compound, symmetry, system, method, result
YPd3Ga2, #191, -, r²SCAN, unscreened Drude plasma frequency ħω_p 5.55 eV; minimum unscreened ħω_p over polarizations 3.93 eV; lowest volume plasmon energy Ep 6.48 eV; Q_LSP (−ε′/ε″) at 633 nm 0.43; solar energy absorption of an opaque layer 39 %; visible light transmittance of a 10 nm film 39 %
Cs5AsSe4F2, #38, -, r²SCAN with spin–orbit coupling, energy separation between the VBM and the split-off band 0.17 eV; hole-band spin splitting 6 meV; spin-orbit-induced spin splitting in the conduction band 0.00 meV
Cs2YMg3F12, #166, -, r²SCAN, density of states at the Fermi level 0.51 per eV per atom
SrIrIn6, #51, -, r²SCAN, width of the hyperbolic frequency range 0.00 eV; mean imaginary dielectric constant ε₂ due to interband transitions at wavelengths of 800 to 2500 nm 45
Sm2Tl, #59, -, r²SCAN, Sm–Tl nearest-neighbor distance 3.10 angstrom; shortest Sm–Sm bond length 3.21 angstrom
SrLaAuTe3, #62, -, r²SCAN+rVV10, absolute value of the nuclear quadrupole coupling constant of lanthanum 17.2 MHz; highest NQR transition frequency for La 3.48 MHz
BiCrO4, #13, -, r²SCAN+U+rVV10, modulus of rigidity 28.5 GPa; Young's modulus 75.7 GPa; Poisson ratio (ν) 0.33; mass per unit volume 6.24 g/cm^3; bulk modulus 70.9 GPa; AU 3.7
Sc3Zn4Sn2, #12, Mössbauer hyperfine parameters of 119Sn, r²SCAN, Sn Mössbauer shift δ (w.r.t. CaSnO3 or SnO2) 1.71 mm/s; Sn Mössbauer ΔEQ -0.35 mm/s; main component Vzz of the EFG tensor at Sn 4.18 ×10²¹ V/m²; electric field gradient asymmetry η at the tin nucleus 0.08
Pa2Sn2Se7, #44, -, r²SCAN+rVV10, heat of formation -1.10 eV atom⁻¹
SrZnGe2O6, #15, -, r²SCAN, mean atoms-in-molecules (AIM) charge on Sr 1.65 e; mean atoms-in-molecules (AIM) charge on Zn 1.34 e; mean atoms-in-molecules (AIM) charge on Ge 2.50 e; mean atoms-in-molecules (AIM) charge on O -1.33 e
La4BiSe2S, #74, -, r²SCAN+rVV10, density of states at the Fermi level 0.51 per eV per atom
full-Heusler TiMnRh2, -, -, r²SCAN, "ε″ (interband, 0.5 eV) 50; ε″ (interband, 0.75 eV) 41; ε″ (interband, 1 eV) 38; ε″ (interband, 1.25 eV) 41; ε″ (interband, 1.5 eV) 29; ε″ (interband, 2 eV) 23"